Compound, Space group, Functional, Remark, K0 [GPa]
VW2Fe4Ga, Pmmm, r2SCAN, doubtful, 138